MgCd2Se3 [C2/m], Bi substituting for Se (next to 5 Cd and 1 Mg), 1 in 18 by vdW-DF-C09 → calculated gap between filled and empty levels 0.000 eV
MgZnHfO₄ [Imma, No. 74], P atom occupying an O lattice site (P_{O}) (next to 2 Hf, 1 Mg and 1 Zn), 1 out of 16 by DD-RSH-CAM → calculated gap between filled and empty levels 2.552 eV, net spin moment of the cell 1 μB, largest spin moment on one atom 0.358 μB
Ba₂CdPoO₆ [Fm3̄m, No. 225], N atom occupying an O lattice site (N_{O}), 1 out of 24 by DFT (r2SCAN) → calculated gap between filled and empty levels 0.000 eV
Cd₈S₅SeTe₂ [Pmm2, No. 25], neutral Cd vacancy (V_{Cd}) (site 1 of 6), 32-atom supercell by HSEsol → calculated gap between filled and empty levels 0.000 eV, net spin moment of the cell 2 μB, largest spin moment on one atom 0.344 μB
PbSnSeTe [R3̄m, No. 166] by MS2 → calculated gap between filled and empty levels 0.151 eV
SnGeSi6 [Amm2], neutral Ge vacancy, 64-atom cell by DFT (PBEsol) → calculated gap between filled and empty levels 0.000 eV
15R-silicon carbide, vanadium atom occupying a Si lattice site (site 5 of 5), 1 out of 35 by hybrid DFT (HSE06) → calculated gap between filled and empty levels 2.392 eV, net spin moment of the cell 1 μB, largest spin moment on one atom 1.010 μB
Li₂MoOF₅ [Cm, No. 8] by revM11 → calculated gap between filled and empty levels 9.831 eV, largest spin moment on one atom 0.946 μB
WMo₃S₄Te₄ [Pmm2, No. 25], neutral Mo vacancy (V_{Mo}) (next to 2 S and 4 Te), 24-atom supercell by hybrid DFT (HSE06) → calculated gap between filled and empty levels 0.000 eV
Si₁₅C [Cmm2, No. 35], neutral Si vacancy (V_{Si}) (site 5 of 7), 32-atom supercell by DFT (PBEsol) (remark: doubtful: a label or description may not fit the structure that was computed) → calculated gap between filled and empty levels 0.000 eV
MgMoN₂ [P6₃/mmc, No. 194], Br atom occupying a N lattice site (Br_{N}), 1 out of 16 by DFT (PBEsol) → calculated gap between filled and empty levels 0.000 eV
In₂NP [P3m1, No. 156], Zr atom occupying an In lattice site (Zr_{In}) (site 2 of 6), 1 out of 18 by hybrid DFT (HSE06) → calculated gap between filled and empty levels 0.000 eV
Pb3Sn3S2Se4 [P-3m1], Sb substituting for Sn (site 1 of 2), 1 in 12 by DFT (PBEsol) → calculated gap between filled and empty levels 0.000 eV
CaNiO₃ [R3̄c, No. 167] by r2SCAN+rVV10+SOC → calculated gap between filled and empty levels 0.124 eV
Sn₃PtS₄Se₄ [P3m1, No. 156], Ga atom occupying a Sn lattice site (Ga_{Sn}) (site 1 of 3), 1 out of 9 by rVV10 → calculated gap between filled and empty levels 0.000 eV
Sn₇Si₅ [Pm, No. 6], Mn atom occupying a Si lattice site (Mn_{Si}) (site 4 of 5), 1 out of 10 by r2SCAN0 (remark: doubtful: the moment doesn't fit the electron count, so bands are partly filled on this k-mesh) → calculated gap between filled and empty levels 0.000 eV, net spin moment of the cell 3.75 μB, largest spin moment on one atom 4.330 μB
SrRu₂O₆ [P3̄1m, No. 162], Y atom occupying a Ru lattice site (Y_{Ru}), 25% Y doping by DFT (PBEsol) → calculated gap between filled and empty levels 0.000 eV
InGa5S6 [P3m1], Sn substituting for In, 1 in 4 by HSE06+D3(BJ) → calculated gap between filled and empty levels 0.000 eV
Sb6SeTe8 [P3m1] by HSE06+D3(BJ) → calculated gap between filled and empty levels 0.165 eV, calculated widest gap near the Fermi level 0.365 eV
Hf2ZrTiS8 [P3m1], neutral S vacancy (site 8 of 8), 36-atom cell by DFT-LDA → calculated gap between filled and empty levels 0.000 eV
K₂PtC₆N₆ [P3̄1m, No. 162], As atom occupying a C lattice site (As_{C}), 1 out of 18 by DFT (PBEsol) → calculated gap between filled and empty levels 0.745 eV
BaCrO₄ (barium chromate) [I4₁/amd, No. 141], Cs atom occupying a Ba lattice site (Cs_{Ba}), 1 out of 6 by DFT (r2SCAN) → calculated gap between filled and empty levels 0.000 eV
zinc metasilicate ilmenite, Fe atom occupying a Si lattice site (Fe_{Si}), 1 out of 8 by BEEF-vdW → calculated gap between filled and empty levels 0.399 eV
Ge₄Si₃ [I4̄m2, No. 119], neutral Si vacancy (V_{Si}) (site 3 of 3), 28-atom supercell by GFN1-xTB (tight binding) → calculated gap between filled and empty levels 0.000 eV